Computed values

* OSc₆Sn₂ in P3̄m1: DFT-r2SCAN mean on-site interatomic force constant (IFC) for Sc 104 N/m, mean on-site interatomic force constant (IFC) for Sn 97 N/m, mean on-site interatomic force constant (IFC) for O 111 N/m